First-principles data

Hf0.5Zr0.5O2 + 9.38 at.% Ba (cation basis), orthorhombic Pbca, antipolar, with 4.69% of O sites empty to balance the dopant charge, 0 GPa, Zr15Hf14Ba3O61 quasirandom supercell, single configuration / DFT (LDA) (remark: not checked against measurements) / pseudocubic short-axis length: 5.027 Å / middle pseudocubic lattice parameter: 5.095 Å / largest of the three pseudocubic cell lengths: 5.229 Å
gaseous PtS, name: platinum monosulfide / ωB97X-D3(BJ) / distance between the platinum and sulfur atoms: 2.042 Å